| Crystal | Case | Theory | Remark | Result |
|---|---|---|---|---|
| I2 adsorbed on Al-terminated Al3Ta(110) | - | RPBE//rev-vdW-DF2 | the same calculation in rev-vdW-DF2 missed its lab check; some starts fell apart, so it may be short-lived | adsorbate binding energy (negative = attractive) -1.04 eV; formation energy w.r.t. HI(g) + H<sub>2</sub>(g) -0.97 eV |
| atomic O adsorbed on bare 4H-SiC(11-20) | 0.93/nm² coverage | rev-vdW-DF2//r2SCAN+rVV10 | the same calculation in r2SCAN+rVV10 missed its lab check; a bond of the surface opens | electronic adsorption energy ΔE<sub>ads</sub>, exothermic negative -5.98 eV; adsorption energy relative to ½ O<sub>2</sub> -2.90 eV |
| WCl<sub>5</sub> adsorbed on unsupported graphene | adsorbed without dissociation, 0.77/nm² | rev-vdW-DF2//r2SCAN+rVV10 | not checked against measurements | electronic adsorption energy ΔE<sub>ads</sub>, exothermic negative -0.50 eV |
| EtOH adsorbed on TiN(111), with a full layer of NH in the places of the next N | adsorbed without dissociation, 1.08/nm² | r2SCAN+rVV10 | not checked against measurements; an idealized termination | electronic adsorption energy ΔE<sub>ads</sub>, exothermic negative -0.49 eV |
| CH3 adsorbed on Al-terminated θ-CuAl2(001) precovered with 4.1 CH3 per nm² | cell cross-section 1.46 nm^2 | r2SCAN+rVV10//rev-vdW-DF2 | the same calculation in rev-vdW-DF2 missed its lab check on clean surfaces; the surface itself rearranges | adsorbate binding energy (negative = attractive) -2.33 eV; shift in adsorption energy vs. the clean surface (positive if weaker) -0.23 eV |
| atomic Cl adsorbed on AlN(10-10), with one NH2 on each top Al and one H on each top N | coverage 1.08 per nm² | RPBE-D3//r2SCAN+rVV10 | not checked against measurements | electronic adsorption energy ΔE<sub>ads</sub>, exothermic negative -1.69 eV; adsorption energy relative to ½ Cl<sub>2</sub> -0.40 eV |
| SiMe2Cl2 adsorbed on bare CoSi2(111), ending in a Si-Co-Si trilayer | adsorbed without dissociation, 0.91/nm² | rev-vdW-DF2 | not checked against measurements; at best metastable, as a reacted form is lower in r2SCAN+rVV10 | electronic adsorption energy ΔE<sub>ads</sub>, exothermic negative -0.40 eV |
| Cl<sub>2</sub> adsorbed on Ru(0001) precovered with 1 ML H in fcc hollows | adsorbed without dissociation, 0.99/nm² | r2SCAN+rVV10 | not checked against measurements; at best metastable, as a reacted form is lower in r2SCAN+rVV10 | electronic adsorption energy ΔE<sub>ads</sub>, exothermic negative -0.31 eV |
| adsorbed atomic Cl on an unpassivated amorphous InGaZnO<sub>4</sub> surface | 0.86/nm² coverage | HSE06-D3//r2SCAN+rVV10 | not checked against measurements; the gap nearly closes, so it's sensitive to the cell and method; one small patch, and a learned potential made the glass | electronic adsorption energy ΔE<sub>ads</sub>, exothermic negative -1.41 eV; adsorption energy relative to ½ Cl<sub>2</sub> -0.09 eV |
| SiCl<sub>4</sub>/β-Si<sub>3</sub>N<sub>4</sub>(0001) with 6.0 OH and 6.0 NH per nm² | adsorbed without dissociation, 0.67/nm² | HSE06-D3//r2SCAN+rVV10 | not checked against measurements; the surface is metastable, as it has a lower form | electronic adsorption energy ΔE<sub>ads</sub>, exothermic negative -0.48 eV |
| CoCp2 adsorbed on α-cristobalite SiO2(101) with 4.9 Si-CH3 per nm² | adsorbed without dissociation, 0.61/nm² | HSE06-D3//r2SCAN+rVV10 | not checked against measurements | electronic adsorption energy ΔE<sub>ads</sub>, exothermic negative -0.54 eV |
| CH<sub>4</sub> on CH/Rh(111) at a precoverage of 4.0 CH/nm² | cell cross-section 1.01 nm^2 | RPBE//rev-vdW-DF2 | the same calculation in rev-vdW-DF2 missed its lab check on clean surfaces | adsorbate binding energy (negative = attractive) 0.09 eV; shift in adsorption energy vs. the clean surface (positive if weaker) -0.02 eV |
| 1,3-dimethylimidazol-2-ylidene adsorbed on Si(100)-(2×1), with one OH and one H on each dimer, and every OH on the same side of the row | adsorbed without dissociation, 0.85/nm² | ωB97M-V//r2SCAN+rVV10 | not checked against measurements; at best metastable, as a reacted form is lower in r2SCAN+rVV10 | electronic adsorption energy ΔE<sub>ads</sub>, exothermic negative -0.88 eV |
| adsorbed SiF<sub>3</sub>I on Ni–Si-terminated NiSi(010) (lattice constants ordered b < a < c) | - | rev-vdW-DF2 | this method missed its lab check | adsorbate binding energy (negative = attractive) -0.40 eV; formation energy (gas-phase reference states: HF, SiH<sub>4</sub>, HI, H<sub>2</sub>) -4.83 eV |
| Si2Cl6 adsorbed on Si-terminated ZrSi2(021) (axes c < a < b) | - | rev-vdW-DF2 | this method missed its lab check | adsorbate binding energy (negative = attractive) -0.52 eV; formation energy referenced to gas-phase HCl, SiH<sub>4</sub> and H<sub>2</sub> -5.27 eV |
| MeNH2 adsorbed on bare α-Al2O3(0001) | coverage 0.73 per nm², intact | RPA@PBEsol//r2SCAN+rVV10 | - | electronic adsorption energy ΔE<sub>ads</sub>, exothermic negative -1.92 eV |
| cyclo[CH(SiI3)CHCHCHCH] adsorbed on Si-terminated IrSi(011) (axes b < a < c) | - | RPBE//rev-vdW-DF2 | the same calculation in rev-vdW-DF2 missed its lab check | adsorbate binding energy (negative = attractive) -0.49 eV; formation energy (gas-phase reference states: HI, SiH<sub>4</sub>, CH<sub>4</sub>, H<sub>2</sub>) 4.38 eV |
| adsorbed MoO<sub>2</sub>Cl on Mo(110) with preadsorbed O at 8.0 atoms/nm² | cell cross-section 1.12 nm^2 | rev-vdW-DF2 | this method missed its lab check on clean surfaces; the layer rearranges into a higher form than its reference, and a lower one may exist | adsorbate binding energy (negative = attractive) -4.23 eV |
| CH<sub>3</sub>F on fluorinated monoclinic HfO<sub>2</sub>(-111) with 18.3 F/nm² | adsorbed without dissociation, 0.76/nm² | r2SCAN+rVV10 | not checked against measurements; the surface is metastable, as it has a lower form; a bond of the surface opens | electronic adsorption energy ΔE<sub>ads</sub>, exothermic negative -0.73 eV |
| iPrOH adsorbed on a free monolayer of MoS2 | adsorbed without dissociation, 0.72/nm² | RPBE-D3//r2SCAN+rVV10 | not checked against measurements | electronic adsorption energy ΔE<sub>ads</sub>, exothermic negative -0.35 eV |
| MoF6 adsorbed on hydroxylated hexagonal La2O3(0001), with 10.0 OH per nm² | coverage 0.83 per nm², intact | r2SCAN+rVV10 | not checked against measurements; one of several forms of this termination; the surface is metastable, as it has a lower form; a bond of the surface opens | electronic adsorption energy ΔE<sub>ads</sub>, exothermic negative -3.59 eV |
| c-[C(CHCH<sub>3</sub>)CHCHCHCH] adsorbed on NiSi<sub>2</sub>(111) with Si termination | - | RPBE//rev-vdW-DF2 | the same calculation in rev-vdW-DF2 missed its lab check | adsorbate binding energy (negative = attractive) -0.88 eV; formation energy w.r.t. CH<sub>4</sub>(g) + H<sub>2</sub>(g) 8.15 eV |
| CH<sub>3</sub>C(CH<sub>3</sub>)O/Al<sub>3</sub>Ti(110) (Al-terminated) | - | optB88-vdW//rev-vdW-DF2 | the same calculation in rev-vdW-DF2 missed its lab check | adsorbate binding energy (negative = attractive) -1.33 eV; formation energy referenced to gas-phase CH<sub>4</sub>, H<sub>2</sub>O and H<sub>2</sub> 1.48 eV |
| B(OEt)3 adsorbed on bare Cu(111) | coverage 0.67 per nm², intact | r2SCAN+rVV10 | this method missed its lab check | electronic adsorption energy ΔE<sub>ads</sub>, exothermic negative -1.11 eV |